First-principles data

compound & symmetry & system & method & remark & result \\
\hline
ordered GaTe$_{0.5}$Se$_{0.5}$ & R3m & sheet, 2-layer & rSCAN & doubtful & electron affinity 3.75 eV \\
LiBiSeTe & Pmn21 & (100) surface, 8.9 Å film & r²SCAN & doubtful: it includes the strain energy of another functional's geometry & surface energy 0.15 J/m² \\
Pd$_{3}$Ti$_{2}$(001) surface & Cmcm & slab thickness = 6.8 Å & r²SCAN & doubtful: the cells may differ in a second way, such as a distortion that only some of them made, so their differences needn't come from the stated change & work function 4.28 eV \\
LiHS & Ama2 & neutral interstitial H, 48-atom host supercell, chemical potentials taken from the elemental phases & GGA-PBEsol & - & defect formation energy 1.90 eV \\
SiC & Pmma & - & r²SCAN & - & density of states within about 0.4 eV of the Fermi level 0.138 states/eV per atom \\
ReMoSe$_{4}$ & Cm & sheet, thickness 1 layer & PBE+D3(BJ) & - & cleavage energy 0.59 J/m² \\
NaZnSb & P4/nmm & (100) surface, 4.4 Å film & GGA-PBEsol & - & theoretical smallest direct gap 0.502 eV \\
In2AlGaSe2Te2 & Pm & sheet, 1 layer & PBE+D3(BJ) & - & mean distance to the nearest neighbour 2.583 Å; height between the outermost atoms 5.279 Å; lattice constant a 4.021 Å; lattice constant b 6.981 Å \\